Calculated properties

PBEsol run on indium aluminum nitride InAlN₂ in #156, (11-20) surface, 10.0-Å-thick slab finished: EA = 4.38 eV